{"formula": "BaThRbCsS₄", "sg": "P2/m", "xc": "MACE-MPA-0 (machine-learned potential)", "average volume per atom [Å^3/atom]": 33.8}
{"formula": "Ag₃AuNi₂", "sg": "P4/mmm", "xc": "HSE", "magnetic moment per atom [μB per atom]": 0.36}
{"formula": "MoHfVC₃", "sg": "P3̄m1", "xc": "PET-OMAD-S (machine-learned potential)", "remark": "without LO-TO splitting", "top zone-centre optical mode [cm-1]": 700}
{"formula": "CaSiTeO₆", "sg": "P312", "xc": "TPSS", "remark": "doubtful", "orientationally averaged effective hole mass (harmonic average) [m_0]": 4.224}